Calculated properties

crystal, symmetry, functional, "ε″ (interband, 0.5 eV)", "ε″ (interband, 0.75 eV)", "ε″ (interband, 1 eV)", "ε″ (interband, 1.25 eV)", "ε″ (interband, 1.5 eV)", "ε″ (interband, 2 eV)"
Ca3Pt3Si, "C2/m, #12", r²SCAN, 54, 43, 32, 21, 19, 13